the gas-phase dissociative ionization e⁻ + HfOBr → HfO⁺ + Br + 2 e⁻ by r²SCAN-D4//ωB97X-D3(BJ) (remark: not checked against measurements) -> thermodynamic energy threshold E$_{thr}$ at 0 K 11.72 eV
CHBrI + F⁺ + 2e⁻ channel in the electron ionization of gas-phase CHFBrI by CCSD(T)//ωB97X-D3(BJ) -> thermodynamic energy threshold E$_{thr}$ at 0 K 21.80 eV
the gas-phase dissociative ionization e⁻ + Te(tBu)F → Te(tBu)⁺ + F + 2 e⁻ by CCSD(T)//ωB97X-D3(BJ) (remark: not checked against measurements) -> thermodynamic energy threshold E$_{thr}$ at 0 K 11.62 eV
gas-phase electron-impact dissociative ionization WH$_4$ + e⁻ → WH$_3$⁺ (rearranged) + H + 2e⁻ by CCSD(T)//ωB97X-D3(BJ) (remark: not checked against measurements; a ground state's spin is unsure) -> thermodynamic energy threshold E$_{thr}$ at 0 K 11.40 eV
the gas-phase ion-pair formation e⁻ + CHCl=CHCl → CHClCCl⁺ + H⁻ + e⁻, parent molecule: (Z)-1,2-dichloroethylene by r²SCAN-D4//ωB97X-D3(BJ) (remark: not checked against measurements) -> thermodynamic energy threshold E$_{thr}$ at 0 K 12.47 eV
gas-phase reaction e + MgF(OH) → OH⁺ + MgF + 2e by ωB97M-V//ωB97X-D3(BJ) (remark: not checked against measurements) -> thermodynamic energy threshold E$_{thr}$ at 0 K 17.63 eV
gas-phase dissociative ionization e⁻ + InMe(acac) → In(acac)⁺ + CH3 + 2 e⁻, acac: acetylacetonato by ωB97M-V//ωB97X-D3(BJ) (remark: not checked against measurements) -> thermodynamic energy threshold E$_{thr}$ at 0 K 8.57 eV
gas-phase dissociative electron attachment e⁻ + MnMe(CO)4 → Mn(CO)4⁻ + CH3 by ωB97M-V//ωB97X-D3(BJ) (remark: not checked against measurements; far from the other functionals) -> thermodynamic energy threshold E$_{thr}$ at 0 K 0.38 eV
gas-phase dissociative electron attachment e⁻ + AlCl(SMe) → Al(SMe)⁻ + Cl by PBE0-D3(BJ)//ωB97X-D3(BJ) (remark: not checked against measurements) -> thermodynamic energy threshold E$_{thr}$ at 0 K 2.97 eV
gas-phase ion-pair production with cation rearrangement (e⁻ + SbOBr$_3$ → SbOBr$_2$⁺ + Br⁻ + e⁻) by CCSD(T)//ωB97X-D3(BJ) (remark: not checked against measurements) -> thermodynamic energy threshold E$_{thr}$ at 0 K 7.76 eV
gas-phase electron-impact dissociative ionization e + PO$_2$F → POF⁺ + O + 2e by r²SCAN-D4//ωB97X-D3(BJ) (remark: not checked against measurements) -> thermodynamic energy threshold E$_{thr}$ at 0 K 16.52 eV
gas-phase dissociative electron attachment e⁻ + In(C5Me5)Me → In(C5Me5)⁻ + CH3 by PBE0-D3(BJ)//ωB97X-D3(BJ) (remark: not checked against measurements) -> thermodynamic energy threshold E$_{thr}$ at 0 K 0.46 eV